Ge$_{3}$Si$_{5}$ (#160), Sb incorporated on the Ge sublattice (site 3 of 3), 1 of 12 replaced by PBE → length of lattice vector a 3.965 Å, unit cell dimension c 38.68 Å, ⟨d$_{NN}$⟩ (dopant site, 4-fold coordination) 2.607 Å, relative change in volume per atom 1.225 %
Co (#225) by PBE → net magnetization 1.64 μB per atom; vs experiment: saturation moment per atom = 1.7 μB (fcc, approximate value)
B2CSe (R3m), sheet, 1 layer by rev-vdW-DF2 → cleavage energy E$_{cl}$ 0.43 J m-2
magnesite (MgCO3) (R-3c), neutral C interstitial, 30-atom cell by PBEsol → greatest distance moved by any host atom 0.668 Å